PbSe2 (space group Pa-3) by HISS (remark: without LO-TO splitting) → highest-frequency Γ mode without LO–TO splitting 293 cm-1
CrS2 (space group Pa-3, no. 205) by MACE-MPA-0 (machine-learned potential) (remark: without LO-TO splitting) → highest-frequency Γ mode without LO–TO splitting 283 cm-1
ordered Ti1.5Hf0.5AlC (space group P3m1, no. 156) by PET-OMat-S (machine-learned potential) (remark: without LO-TO splitting) → highest-frequency Γ mode without LO–TO splitting 632 cm-1
Li4SrSb2 (space group R-3m, no. 166), applied [1-100]–[0001] shear of +4.5% by r2SCAN meta-GGA (remark: without LO-TO splitting) → highest-frequency Γ mode without LO–TO splitting 393 cm-1
TaAg2Ga3 (space group P4mm, no. 99) by GGA-PBEsol (remark: without LO-TO splitting) → highest-frequency Γ mode without LO–TO splitting 203 cm-1
Sr2AsCl (space group R-3m, no. 166), (0001)-plane biaxial strain: +3%, cell clamped out of plane by GGA-PBEsol (remark: without LO-TO splitting) → highest-frequency Γ mode without LO–TO splitting 152 cm-1
B2 CoGa by DFT-LDA (remark: without LO-TO splitting) → highest-frequency Γ mode without LO–TO splitting 251 cm-1
BaMnGe (space group P4/nmm, no. 129), under biaxial strain of -3% in the (100) plane by GGA-PBEsol (remark: doubtful: this method may have relaxed the cell to another structure than the given one; without LO-TO splitting) → highest-frequency Γ mode without LO–TO splitting 282 cm-1
Rh2O3(II)-type Ga2O3, under biaxial strain of +0.5% in the (010) plane by MACE-MPA-0 (machine-learned potential) (remark: without LO-TO splitting) → highest-frequency Γ mode without LO–TO splitting 672 cm-1 [measured: unstrained Ga2O3 (β, C2/m): highest zone-centre phonon = 772 cm⁻¹ (298 K, Ag(10), highest Raman-active mode)]
Mg4ZnSn (space group P4/mmm) by HSE06 hybrid DFT (remark: without LO-TO splitting) → highest-frequency Γ mode without LO–TO splitting 238 cm-1
Mn2Ru4Al3In3 (space group I4/mmm), on the lattice of Mn2Fe4Al3In3 by r2SCAN meta-GGA (remark: without LO-TO splitting) → highest-frequency Γ mode without LO–TO splitting 325 cm-1
CsRb2I3 (space group P-3m1, no. 164) by PET-MAD-S 1.6 (machine-learned potential) (remark: without LO-TO splitting) → highest-frequency Γ mode without LO–TO splitting 88 cm-1
ordered Cd0.5Zn0.5Se0.25S0.75 (space group C2, no. 5) by HSE06 hybrid DFT (remark: without LO-TO splitting) → highest-frequency Γ mode without LO–TO splitting 303 cm-1
CaLaPdZn2 (space group Imm2, no. 44) by r2SCAN meta-GGA (remark: without LO-TO splitting) → highest-frequency Γ mode without LO–TO splitting 228 cm-1
Nb4Cr (space group I4/m, no. 87) by PET-OMat-S (machine-learned potential) (remark: without LO-TO splitting) → highest-frequency Γ mode without LO–TO splitting 226 cm-1
V2AlC MAX phase, under uniaxial strain of -3% in the [11-20] direction by r2SCAN meta-GGA (remark: without LO-TO splitting) → highest-frequency Γ mode without LO–TO splitting 730 cm-1
ordered CdS0.5Te0.5 (space group R-3m, no. 166), at 2 GPa by rVV10 (remark: without LO-TO splitting) → highest-frequency Γ mode without LO–TO splitting 191 cm-1
ordered PbMgS1.5Se0.5 (space group Pmm2, no. 25) by PET-MAD-S 1.6 (machine-learned potential) (remark: without LO-TO splitting) → highest-frequency Γ mode without LO–TO splitting 356 cm-1
Be2Si2P3Bi (space group C2, no. 5) by N12 (remark: without LO-TO splitting) → highest-frequency Γ mode without LO–TO splitting 632 cm-1
WGeSi (space group I4mm, no. 107) by DFT-LDA (remark: without LO-TO splitting) → highest-frequency Γ mode without LO–TO splitting 375 cm-1
GeSi2 (space group I-4m2, no. 119), under biaxial strain of -2% in the (001) plane by r2SCAN meta-GGA (remark: without LO-TO splitting) → highest-frequency Γ mode without LO–TO splitting 502 cm-1
CuGaSeTe (space group I212121, no. 24) by DFT-LDA (remark: without LO-TO splitting) → highest-frequency Γ mode without LO–TO splitting 229 cm-1
BaSe3 (space group Cmcm, no. 63) by PET-OMAD-S (machine-learned potential) (remark: without LO-TO splitting) → highest-frequency Γ mode without LO–TO splitting 270 cm-1
Mg3Y (space group Pm-3m, no. 221) by rev-vdW-DF2 (remark: without LO-TO splitting) → highest-frequency Γ mode without LO–TO splitting 225 cm-1